La2Rh4GaGe3 in P-4m2, tetragonal
functional: r²SCAN
450 nm reflectance: 47 %
550 nm reflectance: 47 %
633 nm reflectance: 50 %
650 nm reflectance: 50 %

TbPtAl in Pnma, orthorhombic
functional: r²SCAN
450 nm reflectance: 50 %
550 nm reflectance: 49 %
633 nm reflectance: 57 %
650 nm reflectance: 57 %

LiHg2I in Cmcm
functional: r2SCAN+rVV10
450 nm reflectance: 49 %
550 nm reflectance: 49 %
633 nm reflectance: 48 %
650 nm reflectance: 47 %

CaInAl in Pnma
functional: r²SCAN
450 nm reflectance: 63 %
550 nm reflectance: 61 %
633 nm reflectance: 56 %
650 nm reflectance: 56 %

Cu2Au2Bi in P4/mbm, tetragonal
functional: r²SCAN
450 nm reflectance: 63 %
550 nm reflectance: 65 %
633 nm reflectance: 66 %
650 nm reflectance: 66 %

BaMg2Au2Sn2 in R-3m, rhombohedral
functional: r²SCAN
450 nm reflectance: 49 %
550 nm reflectance: 44 %
633 nm reflectance: 43 %
650 nm reflectance: 43 %

La3Rh7P2 in Cmmm
functional: r²SCAN
450 nm reflectance: 52 %
550 nm reflectance: 54 %
633 nm reflectance: 58 %
650 nm reflectance: 58 %

MgHf3Pd4 in P4/mmm
functional: r²SCAN
450 nm reflectance: 31 %
550 nm reflectance: 38 %
633 nm reflectance: 51 %
650 nm reflectance: 55 %